{"compound": "BiGd2O2", "space_group": "#139", "system": "+1% uniaxial strain along [001]", "method": "PBEsol", "mean atomic volume [Å3/atom]": 20.3}
{"compound": "ZnPbAs2", "space_group": "I-42d", "system": "at 2 GPa", "method": "HSE06", "mean atomic volume [Å3/atom]": 25.9}
{"compound": "Cd3In3P3SSe2", "space_group": "#8", "system": "at 1 GPa", "method": "SevenNet-l3i5 (machine-learned potential)", "mean atomic volume [Å3/atom]": 27.1}
{"compound": "Al3PdSc3Si2", "space_group": "#189", "method": "vdW-DF2", "mean atomic volume [Å3/atom]": 17.9}